According to RPBE, Hf solute at the (11-22)[1-100] symmetrical tilt grain boundary in hcp Ru (0.95 nm² per solute atom) (remark: the same calculation in r2SCAN missed its lab check) has a ΔE_seg for the most stable segregation site, bulk Ru substitutional reference (negative = attractive) of -0.53 eV.